Compound & System & Theory & Remark & abs. face-to-face vacuum-level offset [eV] \\
\hline
free-standing (010) slab of polar orthorhombic (Pca21) Hf$_{0.5}$Zr$_{0.5}$O$_2$ with 6 cation layers & polarization along c, alternating Hf and Zr planes, 2 O replaced by NH per 27 Å² cell on each surface & r²SCAN+rVV10 & not checked against measurements; sensitive to the arrangement of H & 0.02 \\
a free-standing (100) film of 8 cation layers cut from rock salt (Fm-3m) AlN & 2×2 cell, with 2 HF taken up on each face per 32 Å² cell & PBEsol on r²SCAN+rVV10 geometries & not checked against measurements; it may have no barrier to the lower form; sensitive to the arrangement of H; only metastable & 0.00 \\